GGA-PBEsol predicts that Bi4Ti (P4/mcc, no. 124) (remark: doubtful) has a mean density of states in a window of roughly ±0.2 eV centred on EF of 0.727 states/eV per atom. HSEsol gives the (110) face of Al2CuMgPd2Y3 (Amm2, no. 38) (film 7.5 angstroms in thickness) a mean density of states in a window of roughly ±0.2 eV centred on EF of 0.487 states/eV per atom. HSE12s predicts that AuPd2Pt (R-3m, no. 166) has a mean density of states in a window of roughly ±0.2 eV centred on EF of 0.865 states/eV per atom and a Fermi velocity averaged over the Fermi surface of 4.302 10⁵ m/s. DFT-LDA gives TiCu2Ga (Fm-3m) a mean density of states in a window of roughly ±0.2 eV centred on EF of 0.414 states/eV per atom and a Fermi velocity averaged over the Fermi surface of 5.056 10⁵ m/s.